Simulation summary

amorphous InGaZnO4 (cooled at 3 K/ps), hydroxyl's O at interstitial H (charge +1)
functional: HSE06 on r2SCAN geometries
remark: such values missed their lab check; a learned potential made the glass; some sites include a lasting rearrangement of the glass
average magnitude of C_Q = e²qQ/h for ¹⁷O across 26 sites: 5.42 MHz
lowest absolute value of C_Q(¹⁷O) across 26 sites: 2.72 MHz
maximum absolute nuclear quadrupole coupling constant C_Q of oxygen-17 among 26 sites: 7.15 MHz
site-to-site variation in the absolute ¹⁷O quadrupole coupling constant C_Q (1σ, 26 sites): 1.06 MHz
average absolute ¹⁷O quadrupole coupling constant C_Q for the 4 sites where O is bonded to 2 In and 1 Zn: 5.62 MHz
average absolute ¹⁷O quadrupole coupling constant C_Q for the 3 sites where O is bonded to 1 In and 1 Ga: 5.45 MHz

amorphous indium-zinc oxide (1:3 In:Zn), O atom (of those within 4 Å) whose 1s level changes most at an O vacancy (charge +2)
functional: LAK on r2SCAN geometries
remark: such values missed their lab check; a learned potential made the glass; some sites include a lasting rearrangement of the glass
average magnitude of C_Q = e²qQ/h for ¹⁷O across 16 sites: 2.78 MHz
lowest absolute value of C_Q(¹⁷O) across 16 sites: 2.01 MHz
maximum absolute nuclear quadrupole coupling constant C_Q of oxygen-17 among 16 sites: 4.58 MHz
site-to-site variation in the absolute ¹⁷O quadrupole coupling constant C_Q (1σ, 16 sites): 0.75 MHz
average absolute ¹⁷O quadrupole coupling constant C_Q for the 4 sites where O is bonded to 2 In and 2 Zn: 2.43 MHz
average absolute ¹⁷O quadrupole coupling constant C_Q for the 6 sites where O is bonded to 1 In and 3 Zn: 2.47 MHz

amorphous phase of In-Ga-Zn-O with 1:1:4 cation stoichiometry, O atom (of those within 4 Å) whose 1s level changes most at an O vacancy holding one H (charge +1)
functional: HSE06 on r2SCAN geometries
remark: such values missed their lab check; a learned potential made the glass; some sites include a lasting rearrangement of the glass
size of the quadrupole coupling C_Q of ¹⁷O (mean over the 3 sites where it's bonded to 4 Zn): 1.76 MHz

amorphous phase of In-Ga-Zn-O with 3:1:2 cation stoichiometry, O atom (of those within 4 Å) whose 1s level changes most at an O vacancy (charge 0)
functional: r2SCAN
remark: such values missed their lab check; a learned potential made the glass; some sites may ionize in a larger cell; some sites include a lasting rearrangement of the glass
average magnitude of C_Q = e²qQ/h for ¹⁷O across 18 sites: 3.09 MHz
lowest absolute value of C_Q(¹⁷O) across 18 sites: 0.30 MHz
maximum absolute nuclear quadrupole coupling constant C_Q of oxygen-17 among 18 sites: 6.06 MHz
site-to-site variation in the absolute ¹⁷O quadrupole coupling constant C_Q (1σ, 18 sites): 1.36 MHz
average absolute ¹⁷O quadrupole coupling constant C_Q for the 3 sites where O is bonded to 3 In and 1 Zn: 1.70 MHz
size of the quadrupole coupling C_Q of ¹⁷O (mean over the 3 sites where it's bonded to 1 In, 1 Ga and 2 Zn): 3.01 MHz

amorphous indium-gallium oxide (1:2 In:Ga), O atom (of those within 4 Å) whose 1s level changes most at an O vacancy holding one H (charge -1; with two electrons trapped on metals)
functional: HSE06 on r2SCAN geometries
remark: such values missed their lab check; a learned potential made the glass; some sites may ionize in a larger cell; most sites are probably less stable than at charge +1
average magnitude of C_Q = e²qQ/h for ¹⁷O across 5 sites: 4.86 MHz
lowest absolute value of C_Q(¹⁷O) across 5 sites: 2.78 MHz
maximum absolute nuclear quadrupole coupling constant C_Q of oxygen-17 among 5 sites: 6.45 MHz
site-to-site variation in the absolute ¹⁷O quadrupole coupling constant C_Q (1σ, 5 sites): 1.45 MHz

amorphous phase of In-Ga-Zn-O with 4:2:3 cation stoichiometry, O atom (of those within 4 Å) whose 1s level changes most at an O vacancy holding two H (charge 0)
functional: r2SCAN
remark: such values missed their lab check; a learned potential made the glass
average magnitude of C_Q = e²qQ/h for ¹⁷O across 5 sites: 3.27 MHz
lowest absolute value of C_Q(¹⁷O) across 5 sites: 1.60 MHz
maximum absolute nuclear quadrupole coupling constant C_Q of oxygen-17 among 5 sites: 5.49 MHz
site-to-site variation in the absolute ¹⁷O quadrupole coupling constant C_Q (1σ, 5 sites): 1.79 MHz

amorphous phase of In-Ga-Zn-O with 5:1:3 cation stoichiometry, O atom (of those within 4 Å) whose 1s level changes most at an O vacancy holding one H (charge -1; with two electrons trapped on metals)
functional: r2SCAN
remark: such values missed their lab check; a learned potential made the glass; most sites may ionize in a larger cell; most sites are probably less stable than at charge +1
average magnitude of C_Q = e²qQ/h for ¹⁷O across 6 sites: 3.49 MHz
lowest absolute value of C_Q(¹⁷O) across 6 sites: 2.26 MHz
maximum absolute nuclear quadrupole coupling constant C_Q of oxygen-17 among 6 sites: 5.09 MHz
site-to-site variation in the absolute ¹⁷O quadrupole coupling constant C_Q (1σ, 6 sites): 1.25 MHz

amorphous In-Ga oxide (In:Ga = 1:1), O atom (of those within 4 Å) whose 1s level changes most at an O vacancy holding one H (charge -1; with two electrons trapped on metals)
functional: HSE06 on r2SCAN geometries
remark: such values missed their lab check; a learned potential made the glass; some sites may ionize in a larger cell; most sites are probably less stable than at charge +1
average magnitude of C_Q = e²qQ/h for ¹⁷O across 10 sites: 3.68 MHz
lowest absolute value of C_Q(¹⁷O) across 10 sites: 1.66 MHz
maximum absolute nuclear quadrupole coupling constant C_Q of oxygen-17 among 10 sites: 5.97 MHz
site-to-site variation in the absolute ¹⁷O quadrupole coupling constant C_Q (1σ, 10 sites): 1.72 MHz

amorphous Ga-Zn oxide (Ga:Zn = 1:2), O atom (of those within 4 Å) whose 1s level changes most at an O vacancy holding one H (charge +1)
functional: LAK on r2SCAN geometries
remark: such values missed their lab check; a learned potential made the glass; some sites include a lasting rearrangement of the glass
average magnitude of C_Q = e²qQ/h for ¹⁷O across 5 sites: 3.17 MHz
lowest absolute value of C_Q(¹⁷O) across 5 sites: 1.71 MHz
maximum absolute nuclear quadrupole coupling constant C_Q of oxygen-17 among 5 sites: 5.55 MHz
site-to-site variation in the absolute ¹⁷O quadrupole coupling constant C_Q (1σ, 5 sites): 1.63 MHz

amorphous In-Ga-Zn oxide (In:Ga:Zn = 2:1:1), hydroxyl's O at an O vacancy holding two H (charge +2)
functional: HSE06 on r2SCAN geometries
remark: such values missed their lab check; a learned potential made the glass; some sites include a lasting rearrangement of the glass
average magnitude of C_Q = e²qQ/h for ¹⁷O across 7 sites: 5.83 MHz
lowest absolute value of C_Q(¹⁷O) across 7 sites: 4.64 MHz
maximum absolute nuclear quadrupole coupling constant C_Q of oxygen-17 among 7 sites: 6.67 MHz
site-to-site variation in the absolute ¹⁷O quadrupole coupling constant C_Q (1σ, 7 sites): 0.84 MHz

amorphous phase of In-Ga-Zn-O with 2:1:3 cation stoichiometry, O atom (of those within 4 Å) whose 1s level changes most at an O vacancy holding one H (charge +1)
functional: r2SCAN
remark: such values missed their lab check; a learned potential made the glass
average magnitude of C_Q = e²qQ/h for ¹⁷O across 6 sites: 3.62 MHz
lowest absolute value of C_Q(¹⁷O) across 6 sites: 0.88 MHz
maximum absolute nuclear quadrupole coupling constant C_Q of oxygen-17 among 6 sites: 5.61 MHz
site-to-site variation in the absolute ¹⁷O quadrupole coupling constant C_Q (1σ, 6 sites): 1.84 MHz

amorphous phase of In-Ga-Zn-O with 1:3:2 cation stoichiometry, O atom (of those within 4 Å) whose 1s level changes most at an O vacancy (charge 0)
functional: LAK on r2SCAN geometries
remark: such values missed their lab check; a learned potential made the glass
average magnitude of C_Q = e²qQ/h for ¹⁷O across 18 sites: 4.14 MHz
lowest absolute value of C_Q(¹⁷O) across 18 sites: 1.55 MHz
maximum absolute nuclear quadrupole coupling constant C_Q of oxygen-17 among 18 sites: 5.78 MHz
site-to-site variation in the absolute ¹⁷O quadrupole coupling constant C_Q (1σ, 18 sites): 1.20 MHz
average absolute ¹⁷O quadrupole coupling constant C_Q for the 4 sites where O is bonded to 2 Ga and 1 Zn: 4.62 MHz
average absolute ¹⁷O quadrupole coupling constant C_Q for the 3 sites where O is bonded to 1 Ga and 3 Zn: 3.26 MHz